DFT results

We ran GGA-PBEsol on TcSi (space group Pm-3m) and found that its density ρ is 8.21 g cm⁻³ and its DOS at EF is 0.67 per eV per atom. Measurements on TcSi (P213) find a density of 7.848 g/cm³ (X-ray). When IrCaB (space group Cmce) is calculated with GGA-PBE, the net spin moment is 0.00 μ_B/atom.